## hydroxylated α-Al$_2$O$_3$(0001) with 15.3 bridging OH/nm², reaction O-AlMe(OiPr)* → O-AlHMe* + Me2C=O (β-hydride elimination; following O-H* + AlMe2(OiPr) → O-AlMe(OiPr)* + CH4; the grafted Al is bonded to one O and one OH of the surface), lateral cell area of 1.37 nm²
r²SCAN+rVV10 results
Bader charge of the reacting Al atom at the transition state: 2.50 e
Bader charge of the reacting C atom at the transition state: 0.97 e
Bader charge of the reacting O atom at the transition state: -1.31 e
Bader charge of the reacting H atom at the transition state: -0.67 e